Calculated properties

* Sr₂BN₂Cl (space group Pnma, no. 62): DFT-r2SCAN electron effective mass 0.43 mₑ